{"formula": "m-HfO2", "case": "Ba substitutional on Hf adjacent to a Ta substitutional on Hf (BaHf–TaHf), charge 0, spin 1/2, about C1 symmetry, nucleus: O with 3 Hf at 2.05 to 2.12 Å, 2.67 Å from the atom with the most spin", "xc": "DD-PBE0 on HSE06 geometries", "remark": "this charge is never the stable one", "¹⁷O isotropic hyperfine coupling constant [MHz]": -5.81, "anisotropic ¹⁷O hyperfine coupling constant b (A∥ = a + 2b) [MHz]": -4.04, "e²qQ/h for ¹⁷O [MHz]": -0.67, "net unpaired spin inside the atomic Voronoi polyhedron [electrons]": 0.022}